Calculated properties

chalcopyrite zinc germanium phosphide (space group I-42d) was studied in DFT (r2SCAN), where its shear modulus equals 55 GPa and its Young modulus equals 136 GPa.

Within DFT (r2SCAN), intermetallic CaMg5Bi4 (space group P-3m1) is found to have a shear modulus of 20 GPa and a Young modulus of 51 GPa.